Calculated properties

DFT (r2SCAN) run on Ca2CoRh4B4 [Fmmm] finished: reflectivity at 450 nm = 47 %, reflectivity at 550 nm = 52 %, reflectivity at 633 nm = 54 %, reflectivity at 650 nm = 54 %
DFT (r2SCAN) run on SrZn2GaAl [I4mm] finished: reflectivity at 450 nm = 50 %, reflectivity at 550 nm = 55 %, reflectivity at 633 nm = 45 %, reflectivity at 650 nm = 44 %
DFT (r2SCAN) run on Ni3AuC [Pm-3m] finished: reflectivity at 450 nm = 38 %, reflectivity at 550 nm = 58 %, reflectivity at 633 nm = 58 %, reflectivity at 650 nm = 57 %
DFT (r2SCAN) run on Ca3Zn4Ge4 [Immm] finished: reflectivity at 450 nm = 59 %, reflectivity at 550 nm = 55 %, reflectivity at 633 nm = 53 %, reflectivity at 650 nm = 52 %
DFT (r2SCAN) run on MgNi2In2 [P2_1/m] finished: reflectivity at 450 nm = 47 %, reflectivity at 550 nm = 46 %, reflectivity at 633 nm = 43 %, reflectivity at 650 nm = 43 %
DFT (r2SCAN) run on YAg2SnSe4 [P2/m] finished: reflectivity at 450 nm = 33 %, reflectivity at 550 nm = 27 %, reflectivity at 633 nm = 33 %, reflectivity at 650 nm = 35 %
DFT (r2SCAN) run on CaNi4Ge [Cmmm] finished: reflectivity at 450 nm = 55 %, reflectivity at 550 nm = 61 %, reflectivity at 633 nm = 64 %, reflectivity at 650 nm = 64 %
DFT (r2SCAN) run on RhPdCuAl [F-43m] finished: reflectivity at 450 nm = 54 %, reflectivity at 550 nm = 57 %, reflectivity at 633 nm = 54 %, reflectivity at 650 nm = 55 %
r2SCAN+rVV10 run on NiCoSe4 [C2/m] finished: reflectivity at 450 nm = 54 %, reflectivity at 550 nm = 54 %, reflectivity at 633 nm = 54 %, reflectivity at 650 nm = 54 %
DFT (r2SCAN) run on YSc4S6 [Cmcm] finished: reflectivity at 450 nm = 14 %, reflectivity at 550 nm = 9 %, reflectivity at 633 nm = 29 %, reflectivity at 650 nm = 36 %
r2SCAN+rVV10 run on SrRhSb [P2_1/c] finished: reflectivity at 450 nm = 41 %, reflectivity at 550 nm = 46 %, reflectivity at 633 nm = 49 %, reflectivity at 650 nm = 49 %
DFT (r2SCAN) run on Sr2BiSnO6 [P2_1/c] finished: reflectivity at 450 nm = 17 %, reflectivity at 550 nm = 17 %, reflectivity at 633 nm = 15 %, reflectivity at 650 nm = 14 %